DFT results

[PBE+D3(BJ)] In2PBr in Pmn2_1 (remark: doubtful: the k-points may have missed a band edge, or a crossing of bands): calculated energy band gap = 0.30 eV
[r²SCAN+D3(BJ)-ATM] Ga2TeSe in P63mc, neutral Te-on-Se antisite, 72-atom cell, from the pure elements (remark: doubtful: it includes the strain energy of another functional's geometry): ΔEf = 0.43 eV
[PBE] AgAl in P-6m2, (11-20) face, t_film = 8.9 Å: ⟨dNN⟩ = 2.719 Å, distance between the top and bottom atomic planes of the slab = 7.182 Å, shortest interatomic distance d_min = 2.675 Å
[PET-OMat-S (machine-learned potential)] InAl4 in I4/mmm: bulk modulus K = 59 GPa